Computed values

DFT-r2SCAN run on Zr3Rh2Au3 in P-62m finished: average partial charge on zirconium by Bader partitioning = 1.74 e, average partial charge on rhodium by Bader partitioning = -1.29 e, average partial charge on gold by Bader partitioning = -0.88 e
DFT-r2SCAN run on TiPt7Si2 in I4/mmm, no. 139 finished: mean atomic volume = 15.3 Å³ per atom
DFT-r2SCAN run on Ti2Co3Sn in P-3m1, no. 164 finished: bulk modulus = 168 GPa
r2SCAN+rVV10 run on Re2SCl8 in C2/m, no. 12 finished: EFG Vzz (Re) = 20.9 ×10²¹ V/m², asymmetry parameter η of the Re EFG tensor = 0.74, absolute value of the nuclear quadrupole coupling constant of rhenium = 981 MHz, frequency of the uppermost Re NQR line = 271 MHz, EFG Vzz (S) = -6.99 ×10²¹ V/m², asymmetry parameter η of the S EFG tensor = 0.54
r2SCAN+rVV10 run on Y6Ir2AuTe3 in C2/m finished: formation energy from the elements = -1.20 eV atom⁻¹
DFT-r2SCAN run on Mg4GaSn3 in P4/mmm, no. 123 finished: minimum magnesium–gallium bond distance d_min = 2.92 Å, minimum magnesium–tin bond distance d_min = 3.17 Å
DFT-r2SCAN run on L12 lanthanum tristannide in Pm-3m, no. 221 finished: average partial charge on lanthanum by Bader partitioning = 1.35 e, average partial charge on tin by Bader partitioning = -0.45 e
DFT-r2SCAN run on La5MgAl4 in P4/mmm, no. 123 finished: resistivity × MFP, worst axis = 50.8 ×10⁻¹⁶ Ω m², degree of transport spin polarisation = 2 %
DFT-r2SCAN run on HfAuZn2 in F-43m finished: mean atomic volume = 16.6 Å³ per atom
r2SCAN shifted to the HSE06 gap run on Mg2HfO4 in Fd-3m finished: photon energy at which the direct absorption coefficient reaches 10 μm⁻¹ = 7.25 eV, direct-transition absorption coefficient α(589 nm) = 0.00 per μm, maximum theoretical PV efficiency for a 0.5-micrometer-thick absorber (direct absorption only) = 0.0 %
r2SCAN+rVV10 run on C7H8N2O in C2/c, no. 15 finished: number of electrons in occupied 2p states per C atom = 2.7, carbon 2p band centre (filled states only, valence band top at zero) = -5.07 eV, number of electrons in occupied 1s states per H atom = 0.7, hydrogen 1s band centre (filled states only, valence band top at zero) = -5.74 eV, number of electrons in occupied 2p states per O atom = 4.7, oxygen 2p band centre (filled states only, valence band top at zero) = -2.96 eV
r2SCAN+rVV10 run on Cs4ErY3Se8 in R-3m, no. 166 finished: CBM effective mass = 0.48 mₑ
DFT-r2SCAN run on Cs2CdSnF6 in P4/mmm finished: mean atomic volume = 19.6 Å³ per atom
DFT-r2SCAN run on Cs3Ba4(CO3)3F5 in P6_3mc, no. 186 finished: mean Cs Bader volume = 35.8 Å3, mean Ba Bader volume = 23.4 Å3, mean C Bader volume = 3.2 Å3, mean O Bader volume = 15.8 Å3, mean F Bader volume = 17.1 Å3
DFT-r2SCAN run on BaPt2Ge in Pmmn, no. 59 finished: minimum platinum–germanium bond distance d_min = 2.57 Å, minimum barium–platinum bond distance d_min = 3.32 Å
r2SCAN with spin–orbit coupling run on Rb2NaZn2H5C4O14 in P2_1/c, no. 14 finished: valence-band spin-splitting energy = 0.00 meV, coefficient α of the SOC-induced valence-band spin splitting = 0.00 eV Å, magnitude of the conduction-band spin splitting = 0.00 meV, linear spin-splitting coefficient of the conduction band = 0.00 eV Å